Computed values

At the PBEsol level, B2AsSb [R3m] (-3% uniaxial strain along [1-100]) shows a strain energy per atom of 11.14 meV per atom and a uniaxial stress (+ tensile, − compressive) of -7.552 GPa. At the PET-OMat-S (machine-learned potential) level, Ni2CuAl [I4/mmm] (+1% biaxial strain in the (001) plane) shows a strain energy per atom of 1.021 meV per atom and an average in-plane stress (tensile positive) of 1.302 GPa. At the PBEsol level, In7PAs6 [R3m] (+2% uniaxial strain along [11-20], other dimensions held) shows a strain energy per atom of 3.320 meV per atom and a uniaxial stress (+ tensile, − compressive) of 1.892 GPa. At the GFN1-xTB (tight binding) level, SnSi2Ge3 [P3m1] (-1% biaxial strain in the (0001) plane) shows a strain energy per atom of 2.269 meV per atom and an average in-plane stress (tensile positive) of -1.416 GPa. According to PBEsol, KNa2P [Pmmn] (+1.5% biaxial strain in the (001) plane) has a strain energy per atom of 1.214 meV per atom and an average in-plane stress (tensile positive) of 0.469 GPa. According to AM05, CaAg2GeS4 [I222] (+1.5% uniaxial strain along [100], other dimensions held) has a strain energy per atom of 1.476 meV per atom and a uniaxial stress (+ tensile, − compressive) of 1.522 GPa. At the PBEsol level, Ta3Nb3As3Sb2P [C2] (-1.5% biaxial strain in the (001) plane) shows a strain energy per atom of 10.39 meV per atom and an average in-plane stress (tensile positive) of -6.329 GPa. According to PET-OMAD-S+D3(BJ) (machine-learned potential), Pb2CdI6 [P-31m] (-1.5% biaxial strain in the (0001) plane) has a strain energy per atom of 1.627 meV per atom and an average in-plane stress (tensile positive) of -0.479 GPa. According to PET-OMat-S (machine-learned potential), TiNbNi2Zn2 [P-3m1] (-2% uniaxial strain along [1-100]) has a strain energy per atom of 3.517 meV per atom and a uniaxial stress (+ tensile, − compressive) of -4.155 GPa. According to rev-vdW-DF2, Ag2HgGeTe4 [I-42m] (+1.5% biaxial strain in the (100) plane, other dimensions held) has a strain energy per atom of 3.746 meV per atom and an average in-plane stress (tensile positive) of 1.148 GPa. According to MEAM (force field), V3Ni2 [I4/mmm] (+1% uniaxial strain along [001]) has a strain energy per atom of 1.013 meV per atom and a uniaxial stress (+ tensile, − compressive) of 2.572 GPa. According to PET-MAD-S 1.6 (machine-learned potential), Ca3AlGa2Si2NbO14 [C2] (+1% uniaxial strain along [100], other dimensions held) has a strain energy per atom of 0.584 meV per atom and a uniaxial stress (+ tensile, − compressive) of 1.533 GPa. According to SevenNet-l3i5 (machine-learned potential), CoBiS [Pmn21] (+2.25% biaxial strain in the (010) plane, other dimensions held) has a strain energy per atom of 13.30 meV per atom and an average in-plane stress (tensile positive) of 4.758 GPa. According to PET-OMat-S (machine-learned potential), CaFe2Si2 [I4/mmm] (+2% uniaxial strain along [100]) has a strain energy per atom of 2.772 meV per atom and a uniaxial stress (+ tensile, − compressive) of 2.964 GPa. At the PET-OMat-S+D3(BJ) (machine-learned potential) level, Ga5AlN2P4 [P3m1] (+0.8% biaxial strain in the (11-20) plane) shows a strain energy per atom of 1.388 meV per atom and an average in-plane stress (tensile positive) of 1.597 GPa. At the r2SCAN+D3(BJ) level, HgGa4P4Se [R3m] (+1.5% biaxial strain in the (0001) plane, other dimensions held) shows a strain energy per atom of 5.625 meV per atom and an average in-plane stress (tensile positive) of 2.711 GPa. At the PBEsol level, calcium titanate-type MgAl2O4 (+2.25% uniaxial strain along [100]) shows a strain energy per atom of 5.891 meV per atom and a uniaxial stress (+ tensile, − compressive) of 9.568 GPa. According to LDA, Sn6Si3Ge [R3m] (+0.5% uniaxial strain along [11-20]) has a strain energy per atom of 0.137 meV per atom and a uniaxial stress (+ tensile, − compressive) of 0.371 GPa. According to PET-OMAD-S+D3(BJ) (machine-learned potential), GePTe3 [R-3] (+3% biaxial strain in the (0001) plane) has a strain energy per atom of 9.910 meV per atom and an average in-plane stress (tensile positive) of 2.264 GPa. According to PET-OMat-S (machine-learned potential), LaCoP [I41md] (-1.6% biaxial strain in the (001) plane) has a strain energy per atom of 4.461 meV per atom and an average in-plane stress (tensile positive) of -2.477 GPa. At the WC level, GaBr2I [P63/mmc] (-1% biaxial strain in the (11-20) plane) shows a strain energy per atom of 0.258 meV per atom and an average in-plane stress (tensile positive) of -0.110 GPa. According to PBEsol, Sr2PtH4 [I4/mmm] (-2% biaxial strain in the (001) plane) has a strain energy per atom of 3.911 meV per atom and an average in-plane stress (tensile positive) of -2.138 GPa. At the r2SCAN level, CsLiI2 [P4/nmm] (-1.5% uniaxial strain along [001]) shows a strain energy per atom of 0.760 meV per atom and a uniaxial stress (+ tensile, − compressive) of -0.392 GPa. According to optPBE-vdW, MgZnSe2 [R3m] (+1.5% biaxial strain in the (0001) plane) has a strain energy per atom of 3.233 meV per atom and an average in-plane stress (tensile positive) of 1.383 GPa.